According to DD-PBE0 on HSE06 geometries, Ta on Zr's site next to Y on Zr's site in monoclinic ZrO2 (space group P21/c) (charge +1, spin 1/2, about C1 symmetry, nucleus: O with 3 Zr at 2.07 to 2.18 Å, 2.68 Å from the atom with the most spin) has an isotropic ¹⁷O hyperfine coupling a of -9.70 MHz, an axial ¹⁷O hyperfine coupling b (A∥ = a + 2b) of -11.7 MHz, a quadrupole coupling eQVzz/h of ¹⁷O of 1.00 MHz and a net spin on the atom (in its Voronoi cell) of 0.069 electrons.
At the level of a mean-field microkinetic model on rev-vdW-DF2 (worse than guessing on published processes), thermal ALD of TiSi2 on Si/Ti-terminated C54-TiSi2(131) (axes a < b < c) from Ti(CH3)Cl3, then SiHCl3, then H2 (doses: 10 Pa for 2 s then 100 Pa for 10 s then 100 Pa for 10 s, with 5 s purges) (remark: this model missed its lab check; growth from the precursor alone may be false; the model has no sink for the precursor's carbon, so any that stays limits growth; some by-products' volatility is assumed; saturation is unsure, as dense layers rebuild the surface; no growth of TiSi2, with solid SiC favoured; that may be false, as this functional puts deposition too far uphill; the outcome rests on a by-product's vapour pressure, which is very unsure) shows a net Si growth per cycle (200 °C) of 0.00 atoms/nm² and a net Ti growth per cycle (200 °C) of 0.00 atoms/nm².
At the RPBE//r2SCAN+rVV10 level, the reaction O-H* + TiCp(NMe2)3 → O-Ti(C5H5)(NMe2)2* + HNMe2 (first ligand exchange) on α-cristobalite SiO2(101) with 4.9 single silanols per nm² (1.63 nm² cell) (remark: r2SCAN+rVV10 missed its lab check on barriers; a barrierless path may exist; a higher saddle may lie on the way; the saddle covers only a later part of the step) shows an activation barrier (from the start of the path) of 0.35 eV and a transition-state energy (relative to the separated reactants) of 0.53 eV.
At the PBEsol on HSE06 geometries level, a tantalum-on-hafnium substitution in o-HfO2 (space group Pca21) (q = -2, S = 1/2, approximately C1 symmetry) (remark: this charge is never the stable one; the electron may be partly the host's own) shows a net spin on all the Hf atoms of 0.18 electrons, a net spin on all the O atoms of 0.28 electrons and a net spin on all the Ta atoms of 0.53 electrons.